Relaxed structures from a DFT study of HCOOH adsorbed on bare Pt(111)

They can include metastable forms and reference structures, such as a clean host or a free molecule. Learned potentials proposed many of the starting structures, and made any amorphous part.

A slab (CH2O2Pt64), relaxed in r2SCAN+rVV10 with the first 32 atoms held:
69
Lattice="11.1024 0 0 -5.5512 9.615 0 0 0 24" pbc="T T F"
Pt 0 1.603 5
Pt 2.776 1.603 5
Pt 5.551 1.603 5
Pt 8.327 1.603 5
Pt -1.388 4.006 5
Pt 1.388 4.006 5
Pt 4.163 4.006 5
Pt 6.939 4.006 5
Pt -2.776 6.41 5
Pt 0 6.41 5
Pt 2.776 6.41 5
Pt 5.551 6.41 5
Pt -4.163 8.814 5
Pt -1.388 8.814 5
Pt 1.388 8.814 5
Pt 4.163 8.814 5
Pt 1.388 0.801 7.266
Pt 4.163 0.801 7.266
Pt 6.939 0.801 7.266
Pt 9.715 0.801 7.266
Pt 0 3.205 7.266
Pt 2.776 3.205 7.266
Pt 5.551 3.205 7.266
Pt 8.327 3.205 7.266
Pt -1.388 5.609 7.266
Pt 1.388 5.609 7.266
Pt 4.163 5.609 7.266
Pt 6.939 5.609 7.266
Pt -2.776 8.012 7.266
Pt 0 8.012 7.266
Pt 2.776 8.012 7.266
Pt 5.551 8.012 7.266
Pt 8.329 -0.001 9.502
Pt -1.386 2.402 9.51
Pt 1.386 2.399 9.501
Pt 4.165 2.403 9.506
Pt 6.945 2.4 9.5
Pt -2.769 4.806 9.503
Pt -0.002 4.805 9.503
Pt 2.775 4.804 9.508
Pt 5.556 4.804 9.507
Pt -1.387 7.224 9.543
Pt 1.391 7.206 9.509
Pt 4.166 7.209 9.508
Pt 6.94 7.207 9.509
Pt -5.548 9.614 9.503
Pt -2.764 9.604 9.533
Pt -0.008 9.604 9.531
Pt 0.002 1.596 11.791
Pt 2.768 1.617 11.775
Pt 5.566 1.617 11.772
Pt 8.333 1.596 11.791
Pt -1.385 3.993 11.794
Pt 1.391 3.997 11.79
Pt 4.168 4.005 11.789
Pt 6.945 3.998 11.79
Pt -2.786 6.378 11.796
Pt 0.024 6.378 11.788
Pt 2.785 6.399 11.793
Pt 5.553 6.4 11.793
Pt -4.185 8.803 11.783
Pt 1.418 8.804 11.78
Pt 4.168 8.806 11.791
Pt -1.386 8.798 11.874
H -1.782 6.694 13.778
O -1.325 9.05 14.04
O -1.669 6.924 14.754
C -1.437 8.189 14.908
H -1.335 8.475 15.959

A slab (CH2O2Pt64), relaxed in r2SCAN+rVV10 with the first 32 atoms held:
69
Lattice="11.1024 0 0 -5.5512 9.615 0 0 0 24" pbc="T T F"
Pt 0 1.603 5
Pt 2.776 1.603 5
Pt 5.551 1.603 5
Pt 8.327 1.603 5
Pt -1.388 4.006 5
Pt 1.388 4.006 5
Pt 4.163 4.006 5
Pt 6.939 4.006 5
Pt -2.776 6.41 5
Pt 0 6.41 5
Pt 2.776 6.41 5
Pt 5.551 6.41 5
Pt -4.163 8.814 5
Pt -1.388 8.814 5
Pt 1.388 8.814 5
Pt 4.163 8.814 5
Pt 1.388 0.801 7.266
Pt 4.163 0.801 7.266
Pt 6.939 0.801 7.266
Pt 9.715 0.801 7.266
Pt 0 3.205 7.266
Pt 2.776 3.205 7.266
Pt 5.551 3.205 7.266
Pt 8.327 3.205 7.266
Pt -1.388 5.609 7.266
Pt 1.388 5.609 7.266
Pt 4.163 5.609 7.266
Pt 6.939 5.609 7.266
Pt -2.776 8.012 7.266
Pt 0 8.012 7.266
Pt 2.776 8.012 7.266
Pt 5.551 8.012 7.266
Pt 0.002 0.003 9.503
Pt 2.771 0.001 9.501
Pt 5.548 0.001 9.508
Pt 8.327 0.003 9.508
Pt -1.39 2.406 9.509
Pt 1.386 2.419 9.533
Pt 4.164 2.405 9.506
Pt 6.939 2.409 9.507
Pt -2.773 4.814 9.503
Pt 0.012 4.802 9.544
Pt 2.763 4.806 9.531
Pt 5.552 4.814 9.5
Pt -4.163 7.214 9.51
Pt -1.39 7.21 9.503
Pt 1.385 7.216 9.509
Pt 4.165 7.213 9.502
Pt -0.019 1.59 11.783
Pt 2.786 1.589 11.775
Pt 5.555 1.607 11.789
Pt 8.321 1.609 11.793
Pt -1.419 4.013 11.798
Pt 4.185 4.012 11.771
Pt 6.937 4.015 11.79
Pt -2.783 6.419 11.794
Pt -0.014 6.447 11.788
Pt 2.784 6.441 11.779
Pt 5.55 6.419 11.791
Pt -4.167 8.819 11.791
Pt -1.392 8.821 11.79
Pt 1.385 8.827 11.792
Pt 4.161 8.822 11.791
Pt 1.377 4.016 11.875
H -0.653 4.678 13.784
O 1.635 3.951 14.039
O -0.393 4.671 14.76
C 0.829 4.269 14.91
H 1.134 4.225 15.96

A slab (CH2O2Pt64), relaxed in r2SCAN+rVV10 with the first 32 atoms held:
69
Lattice="11.1024 0 0 -5.5512 9.615 0 0 0 24" pbc="T T F"
Pt 0 1.603 5
Pt 2.776 1.603 5
Pt 5.551 1.603 5
Pt 8.327 1.603 5
Pt -1.388 4.006 5
Pt 1.388 4.006 5
Pt 4.163 4.006 5
Pt 6.939 4.006 5
Pt -2.776 6.41 5
Pt 0 6.41 5
Pt 2.776 6.41 5
Pt 5.551 6.41 5
Pt -4.163 8.814 5
Pt -1.388 8.814 5
Pt 1.388 8.814 5
Pt 4.163 8.814 5
Pt 1.388 0.801 7.266
Pt 4.163 0.801 7.266
Pt 6.939 0.801 7.266
Pt 9.715 0.801 7.266
Pt 0 3.205 7.266
Pt 2.776 3.205 7.266
Pt 5.551 3.205 7.266
Pt 8.327 3.205 7.266
Pt -1.388 5.609 7.266
Pt 1.388 5.609 7.266
Pt 4.163 5.609 7.266
Pt 6.939 5.609 7.266
Pt -2.776 8.012 7.266
Pt 0 8.012 7.266
Pt 2.776 8.012 7.266
Pt 5.551 8.012 7.266
Pt 1.386 2.4 9.509
Pt 4.165 2.398 9.508
Pt 6.942 2.399 9.501
Pt 9.711 2.4 9.502
Pt -2.775 4.818 9.538
Pt 0.002 4.803 9.512
Pt 2.774 4.804 9.508
Pt 5.549 4.801 9.506
Pt -4.154 7.202 9.528
Pt -1.401 7.198 9.541
Pt 1.385 7.21 9.501
Pt 4.16 7.21 9.5
Pt -2.774 9.613 9.509
Pt 0.001 9.607 9.502
Pt 2.773 9.611 9.509
Pt 5.548 9.61 9.501
Pt -0.001 1.592 11.791
Pt 2.775 1.598 11.792
Pt 5.552 1.591 11.789
Pt 8.326 1.59 11.791
Pt -1.374 3.97 11.788
Pt 1.393 3.992 11.797
Pt 4.157 3.995 11.79
Pt 6.924 3.974 11.78
Pt 0.024 6.395 11.799
Pt 2.771 6.402 11.789
Pt 5.526 6.398 11.77
Pt -4.175 8.827 11.775
Pt -1.377 8.827 11.787
Pt 1.388 8.801 11.79
Pt 4.16 8.805 11.789
Pt -2.767 6.399 11.875
H -0.708 5.843 13.796
O -3.032 6.457 14.037
O -0.974 5.843 14.773
C -2.215 6.186 14.914
H -2.527 6.223 15.962

A slab (CH2O2Pt64), relaxed in r2SCAN+rVV10 with the first 32 atoms held:
69
Lattice="11.1024 0 0 -5.5512 9.615 0 0 0 24" pbc="T T F"
Pt 0 1.603 5
Pt 2.776 1.603 5
Pt 5.551 1.603 5
Pt 8.327 1.603 5
Pt -1.388 4.006 5
Pt 1.388 4.006 5
Pt 4.163 4.006 5
Pt 6.939 4.006 5
Pt -2.776 6.41 5
Pt 0 6.41 5
Pt 2.776 6.41 5
Pt 5.551 6.41 5
Pt -4.163 8.814 5
Pt -1.388 8.814 5
Pt 1.388 8.814 5
Pt 4.163 8.814 5
Pt 1.388 0.801 7.266
Pt 4.163 0.801 7.266
Pt 6.939 0.801 7.266
Pt 9.715 0.801 7.266
Pt 0 3.205 7.266
Pt 2.776 3.205 7.266
Pt 5.551 3.205 7.266
Pt 8.327 3.205 7.266
Pt -1.388 5.609 7.266
Pt 1.388 5.609 7.266
Pt 4.163 5.609 7.266
Pt 6.939 5.609 7.266
Pt -2.776 8.012 7.266
Pt 0 8.012 7.266
Pt 2.776 8.012 7.266
Pt 5.551 8.012 7.266
Pt -1.389 2.405 9.509
Pt 1.388 2.415 9.529
Pt 4.167 2.403 9.506
Pt 6.941 2.406 9.508
Pt -2.771 4.81 9.503
Pt 0.016 4.801 9.543
Pt 2.764 4.802 9.537
Pt 5.552 4.811 9.501
Pt -4.161 7.209 9.51
Pt -1.388 7.207 9.501
Pt 1.389 7.213 9.511
Pt 4.166 7.209 9.503
Pt -5.548 9.613 9.501
Pt -2.776 9.611 9.5
Pt 0.001 9.613 9.507
Pt 2.777 9.614 9.508
Pt -0.012 1.583 11.776
Pt 2.792 1.582 11.769
Pt 5.559 1.599 11.789
Pt 8.325 1.601 11.792
Pt -1.412 4.005 11.789
Pt 4.192 4.006 11.777
Pt 6.943 4.009 11.789
Pt -2.772 6.413 11.791
Pt -0.007 6.434 11.8
Pt 2.79 6.436 11.787
Pt 5.556 6.412 11.791
Pt -4.16 8.811 11.789
Pt -1.384 8.81 11.789
Pt 1.391 8.819 11.795
Pt 4.166 8.814 11.791
Pt 1.385 4.016 11.876
H 0.378 5.889 13.824
O 1.525 3.767 14.032
O 0.52 5.651 14.803
C 1.13 4.518 14.922
H 1.294 4.232 15.966

A slab (CH2O2Pt64), relaxed in rev-vdW-DF2 with the first 32 atoms held:
69
Lattice="11.1835 0 0 -5.5917 9.6852 0 0 0 24.1752" pbc="T T F"
Pt 0 1.615 5.037
Pt 2.796 1.615 5.037
Pt 5.591 1.615 5.037
Pt 8.388 1.615 5.037
Pt -1.398 4.035 5.037
Pt 1.398 4.035 5.037
Pt 4.193 4.035 5.037
Pt 6.99 4.035 5.037
Pt -2.796 6.457 5.037
Pt 0 6.457 5.037
Pt 2.796 6.457 5.037
Pt 5.592 6.457 5.037
Pt -4.193 8.878 5.037
Pt -1.398 8.878 5.037
Pt 1.398 8.878 5.037
Pt 4.193 8.878 5.037
Pt 1.398 0.807 7.319
Pt 4.193 0.807 7.319
Pt 6.99 0.807 7.319
Pt 9.786 0.807 7.319
Pt 0 3.228 7.319
Pt 2.796 3.228 7.319
Pt 5.592 3.228 7.319
Pt 8.388 3.228 7.319
Pt -1.398 5.65 7.319
Pt 1.398 5.65 7.319
Pt 4.193 5.65 7.319
Pt 6.99 5.65 7.319
Pt -2.796 8.07 7.319
Pt 0 8.07 7.319
Pt 2.796 8.07 7.319
Pt 5.592 8.07 7.319
Pt 0.003 0.001 9.572
Pt 8.389 0.001 9.571
Pt -1.396 2.421 9.578
Pt 1.396 2.418 9.57
Pt 4.194 2.422 9.575
Pt 6.995 2.42 9.569
Pt -2.79 4.843 9.572
Pt -0.002 4.842 9.572
Pt 2.795 4.841 9.577
Pt 5.596 4.841 9.576
Pt -1.398 7.278 9.609
Pt 1.4 7.26 9.578
Pt 4.196 7.263 9.578
Pt 6.99 7.262 9.578
Pt -2.784 9.676 9.603
Pt -0.008 9.677 9.598
Pt 0.001 1.612 11.873
Pt 2.788 1.632 11.859
Pt 5.604 1.632 11.853
Pt 8.392 1.612 11.873
Pt -1.396 4.03 11.874
Pt 1.4 4.032 11.872
Pt 4.198 4.038 11.872
Pt 6.996 4.034 11.872
Pt -2.806 6.433 11.881
Pt 0.02 6.433 11.87
Pt 2.804 6.451 11.875
Pt 5.592 6.452 11.876
Pt -4.215 8.872 11.867
Pt 1.424 8.873 11.861
Pt 4.197 8.876 11.873
Pt -1.399 8.866 11.961
H -2.187 6.865 13.924
O -1.289 9.12 14.157
O -2.038 7.096 14.912
C -1.567 8.304 15.044
H -1.414 8.586 16.099

A slab (CH2O2Pt64), relaxed in vdW-DF2 with the first 32 atoms held:
69
Lattice="11.6431 0 0 -5.8215 10.0832 0 0 0 25.1688" pbc="T T F"
Pt 0 1.681 5.244
Pt 2.911 1.681 5.244
Pt 5.821 1.681 5.244
Pt 8.732 1.681 5.244
Pt -1.456 4.201 5.244
Pt 1.456 4.201 5.244
Pt 4.366 4.201 5.244
Pt 7.277 4.201 5.244
Pt -2.911 6.722 5.244
Pt 0 6.722 5.244
Pt 2.911 6.722 5.244
Pt 5.821 6.722 5.244
Pt -4.366 9.243 5.244
Pt -1.456 9.243 5.244
Pt 1.456 9.243 5.244
Pt 4.366 9.243 5.244
Pt 1.456 0.84 7.62
Pt 4.366 0.84 7.62
Pt 7.277 0.84 7.62
Pt 10.188 0.84 7.62
Pt 0 3.361 7.62
Pt 2.911 3.361 7.62
Pt 5.821 3.361 7.62
Pt 8.732 3.361 7.62
Pt -1.456 5.882 7.62
Pt 1.456 5.882 7.62
Pt 4.366 5.882 7.62
Pt 7.277 5.882 7.62
Pt -2.911 8.402 7.62
Pt 0 8.402 7.62
Pt 2.911 8.402 7.62
Pt 5.821 8.402 7.62
Pt 0.002 0.003 9.964
Pt 8.733 0.004 9.963
Pt -1.454 2.523 9.973
Pt 1.453 2.518 9.963
Pt 4.366 2.523 9.967
Pt 7.282 2.521 9.962
Pt -2.905 5.042 9.963
Pt -0.004 5.042 9.964
Pt 2.909 5.041 9.97
Pt 5.825 5.042 9.97
Pt -4.366 7.561 9.971
Pt -1.457 7.577 10
Pt 1.457 7.56 9.969
Pt 4.368 7.563 9.971
Pt -2.899 10.075 9.994
Pt -0.01 10.076 9.99
Pt 5.835 1.706 12.348
Pt -0.002 1.682 12.373
Pt 2.9 1.705 12.355
Pt 8.736 1.683 12.371
Pt -1.457 4.202 12.374
Pt 1.454 4.2 12.37
Pt 4.37 4.209 12.37
Pt 7.285 4.207 12.372
Pt -2.927 6.702 12.384
Pt 0.02 6.697 12.364
Pt 2.919 6.718 12.373
Pt 5.819 6.719 12.377
Pt -4.395 9.239 12.362
Pt -1.46 9.23 12.432
Pt 1.485 9.24 12.355
Pt 4.368 9.245 12.372
H -2.544 7.347 14.649
O -1.325 9.454 14.861
O -2.409 7.572 15.615
C -1.746 8.718 15.751
H -1.598 8.962 16.807
